We ran PBE on Sb2AsPO10 in C2 (+0.75% uniaxial strain along [001]) and found that its longest As–neighbour distance in the first coordination sphere is 1.720 angstrom and its mean transverse normal strain is -0.055 %. We ran PBEsol on Ge₇Si in P3m1 (-4.5% axial strain along [0001] at fixed cross-section) and found that its lowest q = 0 optical phonon frequency ν_opt (minus sign if imaginary) is 42.07 cm⁻¹. When Li₃Zn in Fm-3m (using the Li₃Au cell parameters) is calculated with PBEsol (remark: doubtful), the mean NN distance is 2.709 angstrom and the mean bond length between the Zn site and its 8 nearest neighbours is 2.709 angstrom. We ran r2SCAN on N₅Nb₄Ta in R-3m (at 8 GPa) and found that its D(E) averaged from about 0.2 eV below to about 0.2 eV above E_F is 0.427 states/eV per atom. We ran mBJ on α-Bi₂Mg₃ and found that its calculated lowest direct bandgap is 0.392 eV. We ran r2SCAN on a two-dimensional crystal of OS₂Sb₂ (uniaxial strain of +4.8% in the sheet plane, transverse to the shortest primitive vector, no Poisson relaxation) and found that its energy relative to the unstrained structure is 6.306 meV atom⁻¹ and its in-plane uniaxial stress (+ tensile, − compressive) is 0.980 N/m. We ran PBE+U on NaO₈Ti₂V₃ in Cm and found that its E_f is -2.74 eV/atom. We ran PBE on MnTe₂Zn in Cm ((010) in-plane biaxial strain of +0.75%) and found that its volume is 30.3 Å3/atom. When AlCOSc in P6₃mc is calculated with PBEsol (remark: without LO-TO splitting), the highest phonon wavenumber at q = 0 (without LO–TO splitting) is 806 cm⁻¹. We ran rSCAN on Si₄Ta₅TiZr₂ in Cmm2 (-3% axial strain in the [010] direction) and found that its D(E) averaged from about 0.4 eV below to about 0.4 eV above E_F is 0.549 states/eV per atom. We ran LDA on NaVSeS in P-6m2 (remark: doubtful: the gap is so narrow that the bands may be inverted) and found that its electron band mass is 0.84 m₀. We ran PET-OMAD-S (machine-learned potential) on Ga₂InN₃ in Imm2 and found that its volume is 12.6 Å3/atom. When Mo₃S₈W in P-6m2 is calculated with LDA (remark: doubtful), the electron band mass is 0.68 m₀. When Ga3AlN3Sb in P3m1 is calculated with MACE-MPA-0 (machine-learned potential) (remark: doubtful: it relaxed to a cell whose proportions differ from the given one's by over 8%), the lowest q = 0 optical phonon frequency ν_opt (minus sign if imaginary) is 46.81 cm⁻¹. When AlCoTi in I4mm is calculated with PBEsol (remark: without LO-TO splitting), the highest phonon wavenumber at q = 0 (without LO–TO splitting) is 356 cm⁻¹. When SbIn3O6 in R3 is calculated with HSE06@PBE, the calculated lowest direct bandgap is 2.602 eV.